Crystal & Symmetry & System & Method & Remark & Result \\
\hline
monoclinic HfO₂ & P2₁/c & arsenic atom occupying an oxygen lattice site, 4e site, 3 Hf + 1 O neighbors, mean distance 2.19 Å & HSE06 & - & shortest As–O separation, defect charge +1 1.97 angstrom; displacement of As from the lattice site in charge state +1 1.34 angstrom; shortest As–Hf separation, defect charge -1 2.45 angstrom; displacement of As from the lattice site in charge state -1 0.97 angstrom \\
rhombohedral GeTe & - & silver interstitial, best-case growth conditions for incorporation, μ_Ag = -0.08 eV with the elemental standard state as zero & r2SCAN+rVV10 with HSE06 band edges & a lower state may be missing; not checked against measurements & defect formation energy ΔHD,q (q = +1, EF = EV) 1.20 eV; defect formation energy ΔHD,q (q = -1, EF = EV) 2.25 eV; formation energy for EF in the middle of the band gap 1.56 eV \\
solid Sn(C5H8NS2)(Me)2Cl (C5H8NS2 has SMILES S=C([S-])N1CCCC1) & - & molecular crystal, SG P1̄, 2 f.u./primitive cell & rev-vdW-DF2 & - & calculated density 1.881 g/cc; lowest optical phonon frequency ω_opt(Γ) 38 cm⁻¹ \\
SiH₄ adsorbed on Ge(100)-(2×1) with one SH and one H per dimer, all SH on the same side of the row & - & coverage 0.78 × 10¹⁴ cm⁻², molecular state & ωB97M-V//r2SCAN+rVV10 & not checked against measurements & adsorption energy (negative if bound) -0.25 eV \\
iridium thermal ALD on the Ir(211) surface by alternating Ir(CH₂CHCH₂)₃ and NH₃ pulses & - & doses: 10 Pa for 2 s then 100 Pa for 10 s, with 5 s purges & a mean-field microkinetic model on optB88-vdW//rev-vdW-DF2 (worse than guessing on published processes) & this model missed its lab check; every site acts as a step edge in the model; the precursor already loosens a ligand as it lands; the model has no sink for the precursor's carbon, so any that stays limits growth; near this end, growth that counts as self-limited may still rise with the dose & ALD window lower temperature limit, 50–400 °C scan 300 °C \\
bare Si(100) p(2×2) surface with tilted dimers & - & surface Si atom (bonded to 3 Si, and to S of the adsorbate; 0.3 Å below the adsorbate-free surface's top heavy atom) beside reacted EtSH (split into C2H5S (on Si) and H (on Si)), surface coverage 0.85 nm⁻² & r2SCAN on r2SCAN+rVV10 geometries & other products may be lower & Si Bader charge (ground state) 0.76 e; final-state Bader charge of Si, including the core-hole charge -0.74 e \\
pristine (100) surface of TiN & - & reaction Mo(PhEt)2 → C16H19Mo* + H* (by C-H scission, on the surface's metal atoms; Mo(PhEt)2 = bis(ethylbenzene)molybdenum) at a full inhibitor layer of butylphosphonic acid (bound by BuPO3H2 → PC4H10O3* + ½ H2; 5.6 per nm²), lateral cell area: 1.78 nm² & rev-vdW-DF2//r2SCAN+rVV10 & not checked against measurements; a surface atom is drawn up, over an unknown barrier; from a constrained structure, not a true saddle; its electronic state is in doubt & transition-state energy relative to the separated reactants 8.32 eV; ΔE‡ (from the adsorbed state) 8.78 eV; ΔE‡ shift of the TS level by the inhibitor (inhibited − uninhibited, best site on each) 8.13 eV \\
TiN(111), with a full layer of NH in the places of the next N versus amorphous SiO2 with 4.1 OH per nm² & - & initial uptake of MoCl5 with no inhibitor, precursor gas at 10 Pa & transition-state theory on r2SCAN+rVV10 (no better than guessing on published processes) & this method missed its lab check on sticking probabilities; first steps on ideal surfaces, not a film's selectivity; one patch of a glass that a learned potential made; the slab has a lower form; this approach missed its lab check on selectivity; uptake on NH-covered TiN may be too high; uptake on SiO2 may be too low & log10 of the uptake rate on NH-covered TiN over that on SiO2 (250 °C) 1; log10 of the uptake rate on NH-covered TiN over that on SiO2 (400 °C) 1.8; log10 of the uptake rate on NH-covered TiN over that on SiO2 (550 °C) 2.2 \\
clean (101̄0) surface of GaN & - & neutral Y atom on Ga's site, 1.32 nm² slab cell & r2SCAN+rVV10 & - & Bader charge of the Y atom (in the top atomic layer) 2.01 e; Bader charge of the Y atom (in the second atomic layer) 1.99 e; Bader charge of the Y atom (in the third atomic layer) 2.00 e; Bader charge of the Y atom (in the fourth atomic layer) 2.00 e; Bader charge of the Y atom (in the sixth atomic layer) 1.99 e \\
GaAs (F-43m) with Cd replacing 3.7% of the Ga atoms (8.1×10²⁰ cm⁻³) & - & without spin-orbit coupling, periodic arrangement of neutral dopant atoms, undoped bulk r2SCAN cell dimensions & r²SCAN & the same calculation in HSE06 missed its lab check & calculated ΔEg (undoped host, same hole density, jellium background) 0.007 eV; increase in the absorption threshold energy on adding the same number of holes to the undoped host in jellium 0.477 eV; optical effective mass of the undoped host with the same number of holes in a jellium background 0.415 m₀; unscreened plasma energy of the undoped host at the same hole concentration with a jellium background 1.64 eV \\
bare tetragonal SrTiO3(001), SrO-ended & - & surface Ti atom (bonded to 6 O; 1.9 Å below the surface's top heavy atom; one of 8 alike) & HSE06 ΔSCF on r2SCAN+rVV10 geometries & its lab check passed, but had no case like this; the real surface's full reconstruction is left out; its calibration, in a metal, may not carry over; less sure for a transition metal in a compound & Ti 2p3/2 core ionization energy (vacuum-level reference, calibrated using one measured peak) 459.83 eV \\
polar o-Hf₀.₅Zr₀.₅O₂ with 6.25% of the cations replaced by Ge & - & (111) film, in-plane biaxial strain +1%, a single quasi-random Hf₁₅Zr₁₅Ge₂O₆₄ configuration, best (lowest) unconstrained path found for reversing P in 32 f.u. & PBEsol & not checked against measurements; the saddle is unconfirmed & ΔEsw (switching barrier) 17.0 meV per formula unit \\
A-type La₂O₃ & - & niobium atom occupying a lanthanum lattice site & r²SCAN & - & shortest Nb–O separation, defect charge -2 1.90 angstrom; displacement of Nb from the lattice site in charge state -2 0.69 angstrom \\
polar o-ZrO₂ with 12.5% of the cations replaced by Ti & - & (001)-oriented film, ε = 0% (biaxial), one Zr₂₈Ti₄O₆₄ special quasirandom structure, monodomain, x1 along the long cell axis, x3 along P referenced to fluorite & r2SCAN+rVV10 & - & e33 (clamped-ion) 0.66 C/m²; internal-relaxation part of the piezoelectric stress coefficient e33 -3.54 C/m²; elastic stiffness coefficient C33, clamped-ion contribution 431 GPa \\
gaseous Ga(tBu)2 & - & name: bis(tert-butyl)gallium & B2GP-PLYP-D3(BJ)//ωB97X-D3(BJ) & not checked against measurements & first vertical ionization energy 6.33 eV; adiabatic ionization energy 5.51 eV; E(neutral) − E(anion) with both at the neutral equilibrium geometry 0.72 eV; adiabatic electron affinity (EA_a) 1.13 eV; negative-ion vertical detachment energy 1.41 eV \\
elementary step *CH₃CH₂CH₃ → *CH₃CH₂CH₂ + *H over Sc/Si-terminated ScSi(010) (lattice parameters ordered c < a < b) & - & - & harmonic transition-state theory on rev-vdW-DF2 & this method missed its lab check on barriers; the program warned about an electronic state & 200 °C forward rate constant, log10(k/s⁻¹) 2.0; 300 °C forward rate constant, log10(k/s⁻¹) 3.9; 400 °C forward rate constant, log10(k/s⁻¹) 5.2; log10 of the reverse rate constant in s⁻¹ at 300 °C, per site at unit coverages 2.7; log10 of the probability of reaction per surface impingement from the gas at 300 °C -8.2 \\
reaction TiCpCl3* → TiCpCl2* + Cl* on Si-terminated C49-TiSi2(021) (axes a < c < b) & - & - & r2SCAN+rVV10//rev-vdW-DF2 & this method puts whole depositions too far uphill; the surface itself rearranges & ΔE of reaction with adsorbates at infinite separation -1.85 eV \\
monoclinic P21/c ZrO₂ doped with 18.8% Ti on the cation sites & - & fully relaxed, single Zr₂₆Ti₆O₆₄ SQS & r2SCAN+rVV10 & not checked against measurements & calculated bandgap (counting any defect levels) 3.36 eV \\
In-Ga-Zn oxide (amorphous, 1:2:1 metal atomic ratio) & - & O atom (of those within 4 Å) whose 1s level changes most at an O vacancy holding two H (charge 0) & HSE06 on r2SCAN geometries & such values missed their lab check; a learned potential made the glass; some sites include a lasting rearrangement of the glass & average absolute ¹⁷O quadrupole coupling constant C_Q for 4 sites 3.58 MHz; smallest absolute ¹⁷O NQCC (C_Q) of 4 oxygen sites 2.01 MHz; maximum absolute nuclear quadrupole coupling constant C_Q of oxygen-17 among 4 sites 5.22 MHz; standard deviation (1σ) of the magnitude of the ¹⁷O quadrupolar coupling constant C_Q over 4 sites 1.37 MHz \\
MoNCl2 adsorbed on Mo/N-terminated β-Mo2N(001) & - & - & rev-vdW-DF2 & - & net QTAIM charge on the adsorbate -0.96 e; work function change upon adsorption at one adsorbate per 1.08 nm² 0.25 eV; highest unscaled harmonic adsorbate frequency ω_max 871 cm⁻¹ \\
amorphous SiCN:H dielectric whose H atomic fraction is 39% (represented by Si₃₆N₂₂C₂₈H₅₄) & - & reaction Si-C + HF → Si-F + H-C of one molecule with one Si-C bond, at one 1.87 Å bond picked for a low transition state, with the attacked Si bonded to 4 C, and the leaving C to 1 H and 3 Si at angles of 85°, 104° and 123° to the bond, at the transition state & r2SCAN+rVV10 & the glass is a bond-switching model & q_Bader(attacked Si) 2.75 e; net Bader charge on the departing C -1.92 e; QTAIM charge of the molecule's F atom -0.79 e; Bader charge of the transferred hydrogen 0.45 e \\
Mo(CO)₆ on Si-terminated tetragonal MoSi₂(112) with 2.4 preadsorbed Cl atoms per nm² & - & simulation cell of 1.65 nm² in the surface plane & RPBE//rev-vdW-DF2 & the same calculation in rev-vdW-DF2 missed its lab check on clean surfaces & adsorption energy E_ads (negative = bound) 0.46 eV \\
an extra Na atom in amorphous SiBCN with 8% H & - & charge +1, Fermi level at mid-gap, mean over cells' lowest sites & r2SCAN+rVV10 on r2SCAN geometries & not checked against measurements; the glass is a bond-switching model; the guest binds to a flaw of the glass in some cells; the glass settled further in some cells & incorporation energy with respect to bulk Na -1.38 eV; insertion energy relative to an isolated Na atom -2.51 eV \\
Hf(OiPr)4 adsorbed on amorphous Al2O3 with 7.2 OH per nm² & - & coverage 0.45 per nm², intact & RPBE-D3//r2SCAN+rVV10 & not checked against measurements; one small patch, and a learned potential made the glass; counts from the monomer, though the vapour can be largely dimers; the surface is metastable, as it has a lower form & adsorption energy (negative if bound) -2.14 eV \\